Simulation summary

otherwise H-terminated Si(001)-(2×1), reaction SiCl2(g) → SiCl2* (addition to dangling bonds; the Si atom bridges the two sites) at the two atoms of one dimer (bare Si and bare Si), periodic surface cell, 2.36 nm² | HSE06-D3(BJ)//r2SCAN+rVV10 with a CCSD(T) cluster correction (remark: r2SCAN+rVV10 missed its lab check on barriers; a lower path may exist) | Ea (relative to the adsorbed state) 0.99 eV | saddle-point energy relative to the separated reactants -1.04 eV | reverse activation barrier Ea(rev) 1.59 eV
hexagonal Ru (space group P6₃/mmc, no. 194), titanium solute on a ruthenium site at an edge ⟨a⟩ dislocation on the basal plane, dislocation with 1/3⟨11-20⟩ Burgers vector on the (0001) slip plane, line parallel to ⟨1-100⟩, supercell length 9.3 Å per defect along the line | PBEsol (remark: the same calculation in r2SCAN missed its lab check in other metals) | binding energy to the dislocation (positive = attractive) 1.14 eV
amorphous ternary oxide containing indium and gallium in a mole ratio of 2 to 1, Ga atom (bonded to 5 O; 3.36 Å from the defect) at interstitial H (charge +1; as a hydroxyl; nearest metals In at 2.6 Å, In at 2.6 Å, In at 2.9 Å, In at 3.2 Å and Ga at 3.4 Å) | r2SCAN (remark: not checked against measurements; a learned potential made the glass; without the cell's charged background, about 0.2 eV higher per unit of positive charge; with the core hole its sign may differ) | initial-state ΔBE(Ga 1s) vs. the Ga mean in the defect-free film -0.19 eV | ΔEB(Ga 1s, initial state) with respect to the same site in the defect-free cell 0.01 eV
gas-phase protolysis Rh(CH2CHCH2)3 + HN(CH3)2 → Rh(CH2CHCH2)2(N(CH3)2) + CH3CHCH2 | transition-state theory with Eckart tunneling on PW6B95-D3(BJ)//ωB97X-D3(BJ) (remark: the same calculation in ωB97M-V missed its lab check on rates) | log10(k∞/cm³ molecule⁻¹ s⁻¹) at 100 °C -26.8 | log10(k∞/cm³ molecule⁻¹ s⁻¹) at 200 °C -24.5 | log10(k∞/cm³ molecule⁻¹ s⁻¹) at 300 °C -22.9 | log10(k∞/cm³ molecule⁻¹ s⁻¹) at 400 °C -21.7
a-InGaZnO (In:Ga:Zn = 4:2:3), Zn atom (bonded to 4 O; to 5 O without the defect; 2.83 Å from the defect) at an O vacancy holding one H (charge +1; as H on metal; the missing O was bonded to 1 In, 1 Ga and 2 Zn; nearest metals Ga at 1.7 Å, Zn at 2.1 Å, In at 2.5 Å, Zn at 2.8 Å and Zn at 3.5 Å) | HSE06 on r2SCAN geometries (remark: such values missed their lab check; a learned potential made the glass; the sign means little, as η is near 1) | ⁶⁷Zn quadrupole coupling C_Q (eQV_zz/h) -25.1 MHz
vacuum-separated Hf₀.₅Zr₀.₅O₂ (100) slab containing 3 cation planes and constructed from the tetragonal structure (space group P42/nmc), indices in the a, b, c = 3.6, 3.6, 5.2 Å setting, Hf/Zr alternating plane by plane, adsorbate-free | r2SCAN+rVV10 (remark: not checked against measurements) | polymorph energy of the bulk from which the slab was cut, measured from the monoclinic (P21/c) bulk 94.5 meV per cation
unimolecular decomposition of VOBr₂(g) to VOBr(g) and Br(g) | PBE0-D3(BJ)//ωB97X-D3(BJ) (remark: not checked against measurements) | bond dissociation energy at 0 K 3.36 eV
(Ca, Si)-codoped w-GaN with Ca on 25% and Si on 25% of cation sites, fully relaxed, single Ga₂₄Ca₁₂Si₁₂N₄₈ SQS, single domain | r2SCAN+rVV10 (remark: not checked against measurements) | e33 1.26 C m⁻² | e31 -0.37 C m⁻² | e15 -0.22 C m⁻² | effective thin-film piezoelectric coefficient e31,f -0.88 C m⁻²
gas-phase reaction MoOCl4 + Si(OH)(CH3)(OSiH3)2 → Mo(OSi(CH3)(OSiH3)2)(OH)Cl4, second reactant: a molecular model of a silanol beside a methyl; surface modeled: a low-k organosilicate | ωB97X-D3(BJ) | Mo Hirshfeld charge (product) 0.86 e
substitutionally doped 2H-MoSe₂ (P63/mmc, Nb on Mo, site fraction 12.5%, N_Nb = 2.0×10²¹ cm⁻³), non-SOC calculation, bulk layered phase, ordered array of charge-neutral dopants, undoped lattice constants from r2SCAN+rVV10 | HSE06 on r2SCAN+rVV10 geometries (remark: not checked against measurements) | change in energy with doping of the lowest level split from the top of the valence band, for minority spin -0.759 eV | spectral weight of the lowest minority-spin level formed by the splitting of the top of the valence band 8 % | dopant-induced shift ΔE of the second-lowest sublevel of the minority-spin valence-band edge 0.337 eV | minority-spin spectral weight of the second-lowest level of the split valence band edge 90 %
amorphous SiO₂ (low density), one H2O molecule | transition-state theory on r2SCAN on r2SCAN+rVV10 geometries (remark: not checked against measurements; the glass is a bond-switching model; uncertain by an order of magnitude or more; a real film may be far more permeable; in some cells what the saddle joins is unconfirmed, or a lower path may be missing, or the top is approximate, as no saddle converged, or one of the path's saddles is unconfirmed, so the barrier may be too low) | log10 permeability in mol/(m s Pa) at 200 °C (dilute-gas limit, median of 5 cells) -13.2 | log10 permeability in mol/(m s Pa) at 400 °C (dilute-gas limit, median of 5 cells) -13.4 | log10 permeability in mol/(m s Pa) at 900 °C (dilute-gas limit, median of 5 cells) -13.4
reaction Zn(C2H5)(dmap)* → Zn(dmap)* + C2H5* on Cu(111), dmap: 1-dimethylamino-2-propoxide | harmonic transition-state theory on r2SCAN+rVV10//rev-vdW-DF2 (remark: the same calculation in rev-vdW-DF2 missed its lab check on barriers) | log10 kf(200 °C) in s⁻¹ 9.5 | log10 kf(300 °C) in s⁻¹ 9.9 | log10 kf(400 °C) in s⁻¹ 10.2 | lg(k_rev/s⁻¹) at 300 °C, site-normalised, unit coverages 9.3 | log10 of the probability of reaction per surface impingement from the gas at 300 °C 0.0